Simulation summary

[DFT (LDA)] gamma-P₃N₅(100), 3.9 Å thin film: surface formation energy = 3.06 J m-2
[optB88-vdW] HfTaSe₄ (space group P2/m), sheet, number of layers: 3: vacuum work function = 5.08 eV
[PET-OMat-S (machine-learned potential)] In₂Ga₂S₂TeSe (space group P31m), neutral tellurium-on-indium antisite (Te(In)) (next to 1 In, 2 Se and 1 Te), 24-atom cell, μ_i = μ_i(pure element) (remark: doubtful: it includes the strain energy of another functional's geometry): defect formation enthalpy ΔH_f = 1.96 eV
[DFT-r2SCAN] Na₂MnCl₄(010) (space group Pbam), 17.6 Å thin film: magnetization M = 0.71 μB/atom